Calculated properties

formula & system & theory & remark & log10 of the desorption rate constant in s⁻¹ (200 °C) & log10 of the desorption rate constant in s⁻¹ (300 °C) & log10 of the desorption rate constant in s⁻¹ (400 °C) \\
\hline
Mo(111) with adsorbed CH$_{3}$NH$_{2}$ & - & detailed balance with unit sticking on optB88-vdW//rev-vdW-DF2 & the same calculation in rev-vdW-DF2 missed its lab check on binding energies & 3.2 & 5.3 & 6.8 \\
SiHF3 adsorbed on Si-terminated Mo3Si(110) & - & detailed balance with unit sticking on r2SCAN+rVV10//rev-vdW-DF2 & the same calculation in rev-vdW-DF2 missed its lab check on binding energies & 7.0 & 8.7 & 9.8 \\
AlCp adsorbed on Al-terminated Al3Ti(110) & - & detailed balance with unit sticking on rev-vdW-DF2 & this method missed its lab check on binding energies & -3.7 & -0.3 & 2.1 \\
SiBr$_{2}$ adsorbate on the silicon-terminated (112) face of tetragonal-phase MoSi$_{2}$ & - & detailed balance with unit sticking on r2SCAN+rVV10//rev-vdW-DF2 & the same calculation in rev-vdW-DF2 missed its lab check on binding energies & -9.2 & -4.7 & -1.5 \\
dmbd adsorbed on Ru(0001) & dmbd: 2,3-dimethylbutadiene & detailed balance with unit sticking on optB88-vdW//rev-vdW-DF2 & the same calculation in rev-vdW-DF2 missed its lab check on binding energies & -6.2 & -1.9 & 1.1 \\
CH$_{3}$CH$_{2}$CH$_{2}$CH$_{3}$ adsorbed on the (010) surface of NiSi with mixed Ni/Si termination (lattice parameters b < a < c) & - & detailed balance with unit sticking on r2SCAN+rVV10//rev-vdW-DF2 & the same calculation in rev-vdW-DF2 missed its lab check on binding energies & 11.1 & 11.8 & 12.3 \\
CH$_{3}$CHCHC(CH$_{3}$)O adsorbed on NiAl(110) exposing both Al and Ni atoms & - & detailed balance with unit sticking on r2SCAN+rVV10//rev-vdW-DF2 & the same calculation in rev-vdW-DF2 missed its lab check on binding energies & 2.9 & 5.8 & 7.8 \\
Rh(Me-amd)(CO)2 adsorbed on Rh(111) & Me-amd: N,N'-dimethylacetamidinate & detailed balance with unit sticking on optB88-vdW//rev-vdW-DF2 & the same calculation in rev-vdW-DF2 missed its lab check on binding energies & -16.7 & -10.3 & -5.8 \\
Co(0001) with adsorbed SiHCl$_{3}$ & - & detailed balance with unit sticking on optB88-vdW//rev-vdW-DF2 & the same calculation in rev-vdW-DF2 missed its lab check on binding energies; some starts fell apart, so it may be short-lived & 10.8 & 11.6 & 12.1 \\
Al(N(CH$_{3}$)$_{2}$)2F* on Al-terminated RuAl(100) & - & detailed balance with unit sticking on r2SCAN+rVV10//rev-vdW-DF2 & the same calculation in rev-vdW-DF2 missed its lab check on binding energies & -18.4 & -11.7 & -7.0 \\
Al(CH3)2I adsorbed on Cu(111) & - & detailed balance with unit sticking on RPBE//rev-vdW-DF2 & the same calculation in rev-vdW-DF2 missed its lab check on binding energies & 12.5 & 13.2 & 13.7 \\
CO$_{2}$/ε-TaN(10$\bar{1}$1) (N-terminated surface) & - & detailed balance with unit sticking on rev-vdW-DF2 & this method missed its lab check on binding energies & -10.5 & -5.7 & -2.4 \\